Simulation summary

1. Mg4Hg2Si (P4/mmm, #123): r2SCAN, for the best-conducting or the mean polarisation (remark: above a zero of ε1 at 2.02 eV that is too damped to count) energy of the lowest plasmon for the best-conducting or the mean polarisation 11.63 eV
2. rock-salt yttrium monotelluride (Fm-3m, #225): r2SCAN, for the best-conducting or the mean polarisation (remark: above a zero of ε1 at 2.34 eV that is too damped to count) energy of the lowest plasmon for the best-conducting or the mean polarisation 16.00 eV
3. Li2MgGe3 (Cmcm, #63), wavelength: 633, thickness: 10: r2SCAN, for the best-conducting or the mean polarisation (remark: above a zero of ε1 at 1.75 eV that is too damped to count) energy of the lowest plasmon for the best-conducting or the mean polarisation 14.95 eV
4. Er5Hg2Te2 (Cmce, #64): r2SCAN, for the best-conducting or the mean polarisation (remark: above a zero of ε1 at 0.17 eV that is too damped to count) energy of the lowest plasmon for the best-conducting or the mean polarisation 14.69 eV
5. Sn3TaSe2 (P6_3/mmc, #194): r2SCAN, for the best-conducting or the mean polarisation (remark: above a zero of ε1 at 4.31 eV that is too damped to count) energy of the lowest plasmon for the best-conducting or the mean polarisation 16.67 eV
6. ZnAl2Zr7N11 (Cm, #8), wavelength: 555, thickness: 200: r2SCAN, for the best-conducting or the mean polarisation (remark: above a zero of ε1 at 0.42 eV that is too damped to count) energy of the lowest plasmon for the best-conducting or the mean polarisation 15.61 eV
7. SrBiTiNbO6 (F-43m): r2SCAN, for the best-conducting or the mean polarisation energy of the lowest plasmon for the best-conducting or the mean polarisation 2.56 eV
8. LiPdTe2 (R-3m, #166): r2SCAN, for the best-conducting or the mean polarisation (remark: above a zero of ε1 at 0.83 eV that is too damped to count) energy of the lowest plasmon for the best-conducting or the mean polarisation 6.78 eV
9. Ba4TiTa3O12 (P4/mmm, #123): r2SCAN, for the best-conducting or the mean polarisation energy of the lowest plasmon for the best-conducting or the mean polarisation 1.94 eV
10. Ba4PbBi2SnO12 (R-3): r2SCAN, for the best-conducting or the mean polarisation energy of the lowest plasmon for the best-conducting or the mean polarisation 1.22 eV
11. PrNdTe2 (P4/mmm): r2SCAN+rVV10, for the best-conducting or the mean polarisation (remark: above a zero of ε1 at 2.09 eV that is too damped to count) energy of the lowest plasmon for the best-conducting or the mean polarisation 10.31 eV
12. Ti3W4Si4N13 (P-3m1, #164): r2SCAN, for the best-conducting or the mean polarisation (remark: above a zero of ε1 at 1.33 eV that is too damped to count) energy of the lowest plasmon for the best-conducting or the mean polarisation 16.59 eV
13. PtCu3Be4 (I4/mmm, #139): r2SCAN, for the best-conducting or the mean polarisation (remark: above a zero of ε1 at 3.55 eV that is too damped to count) energy of the lowest plasmon for the best-conducting or the mean polarisation 16.74 eV
14. A15 Nb3Sb: r2SCAN, for the best-conducting or the mean polarisation (remark: above a zero of ε1 at 0.17 eV that is too damped to count) energy of the lowest plasmon for the best-conducting or the mean polarisation 20.12 eV
15. InGaHf3N3SeCl (P-3), wavelength: 633, thickness: 10: r2SCAN+rVV10, for the best-conducting or the mean polarisation energy of the lowest plasmon for the best-conducting or the mean polarisation 2.64 eV
16. NaSrCa2Nb4O12 (Pm, #6): r2SCAN, for the best-conducting or the mean polarisation energy of the lowest plasmon for the best-conducting or the mean polarisation 2.00 eV
17. Ta2Zn3Al14Ge (R-3m, #166): r2SCAN, for the best-conducting or the mean polarisation energy of the lowest plasmon for the best-conducting or the mean polarisation 16.52 eV
18. Mg4Ti2O5N (P-3m1, #164): r2SCAN, for the best-conducting or the mean polarisation energy of the lowest plasmon for the best-conducting or the mean polarisation 2.64 eV
19. Zr2CN (Fd-3m, #227): r2SCAN, for the best-conducting or the mean polarisation (remark: above a zero of ε1 at 2.09 eV that is too damped to count) energy of the lowest plasmon for the best-conducting or the mean polarisation 15.33 eV
20. CaMg4HgSi (P4/mmm): r2SCAN, for the best-conducting or the mean polarisation (remark: above a zero of ε1 at 0.93 eV that is too damped to count) energy of the lowest plasmon for the best-conducting or the mean polarisation 11.74 eV
21. Zr8S (P63/mcm): r2SCAN, for the best-conducting or the mean polarisation energy of the lowest plasmon for the best-conducting or the mean polarisation 17.05 eV
22. AlHf4S8 (F-43m, #216): r2SCAN+rVV10, for the best-conducting or the mean polarisation (remark: above a zero of ε1 at 0.30 eV that is too damped to count) energy of the lowest plasmon for the best-conducting or the mean polarisation 20.34 eV
23. TaV5C4 (C2/m, #12): r2SCAN, for the best-conducting or the mean polarisation (remark: above a zero of ε1 at 0.95 eV that is too damped to count) energy of the lowest plasmon for the best-conducting or the mean polarisation 23.53 eV
24. C49 hafnium disilicide: r2SCAN, for the best-conducting or the mean polarisation (remark: above a zero of ε1 at 0.90 eV that is too damped to count) energy of the lowest plasmon for the best-conducting or the mean polarisation 19.02 eV